DFT results

According to DFT-PBEsol, Ge6TeS5 [Cm] (remark: doubtful: the gap is so narrow that the bands may be inverted) has a hole effective mass (harmonic mean over directions) of 0.172 m_e.
At the DFT-r2SCAN level, the Zr4CN3 (10-10) surface [P-3m1] (13.8 Å film) shows a surface energy per unit area of 2.33 J m⁻².
According to DFT-PBEsol, the point defect Ba_i^{0} in Ga4Zn3PtBa2 [P-4m2] (30-atom cell, from the pure elements) (remark: doubtful) has an energy of formation of 2.77 eV.
At the DFT-PBEsol level, Sb4CuNiC2S4 [Cm] shows a density of states within about 0.4 eV of the Fermi energy of 0.446 states/eV per atom and an excess enthalpy over a mechanical mixture of P3m1 Sb2CuCS2 and P3m1 Sb2NiCS2 of 1.358 meV/atom.
At the DFT (LDA) level, the ordered Ca2AgIn0.5Ga0.5 (11-20) surface [R-3m] (13.0 Å film) (remark: doubtful: it includes the strain energy of another functional's geometry) shows a surface energy per unit area of 0.89 J m⁻².
At the DFT-r2SCAN level, the point defect Ni_Pt (site 3 of 3) in PtS [P42/m] (1 in 16) shows a cell parameter a of 6.435 angstrom, a c-axis lattice parameter of 6.588 angstrom, a doped-site bond distance d_avg, averaged over the 4 nearest neighbours of 2.266 angstrom and a lattice volume change on a per-atom basis of -0.887 %.
According to PET-OMat-S (machine-learned potential), the Nb3Ta8 (110) surface [C2/m] (13.3 Å film) has a surface energy per unit area of 2.37 J m⁻².
According to vdW-DF2, the In4PtMg (100) surface [I4/mcm] (3.4 Å film) (remark: doubtful) has a density of states within about 0.2 eV of the Fermi energy of 0.535 states/eV per atom.
At the CHGNet 0.3.0 (machine-learned potential) level, MoLi3O3F3 [R3] shows a C44 of 14.92 GPa, a polycrystalline Poisson's ratio ν (Hill average) of 0.312, a longitudinal sound velocity vl (polycrystalline) of 4.701 km/s, a transverse wave speed cT in a polycrystalline solid of 2.455 km/s and a θD^el of 368.8 K.
At the WC level, the point defect Se_Sn^{0} (next to 2 S and 2 Se) in a sheet of Sn3Se3S (28-atom cell) (remark: doubtful) shows an E_vac − E_VBM of 5.04 eV.
According to PET-OMat-S (machine-learned potential), PtCo2Ru2Al5 [C2/m] has an incompressibility of 157 GPa.
According to PET-MAD-S 1.6 (machine-learned potential), Au5Cu3 [Amm2] has a transverse wave speed cT in a polycrystalline solid of 1.235 km/s and a θD^el of 166.9 K.
At the HSEsol level, Sn2Zn2Sr [P21/m] shows a density of states within about 0.2 eV of the Fermi energy of 0.166 states/eV per atom.
According to DFT-r2SCAN, the point defect V_Al^{0} (site 2 of 2) in AlB2N3 [Pm] (48-atom cell) has a calculated widest band gap in the vicinity of the Fermi level of 1.944 eV and a calculated energy separation between the highest filled and lowest empty states of 1.050 eV.
According to PET-MAD-S 1.6 (machine-learned potential), the (010) surface of imiterite (Ag2HgS2) [P21/c] (11.8 Å film) has a surface energy per unit area of 0.47 J m⁻².
According to MACE-MPA-0 (machine-learned potential), Ge substituting for Al in Co4PtNiAl2 [C2/m] (1 in 8) has a substitution energy E_sub of 0.81 eV.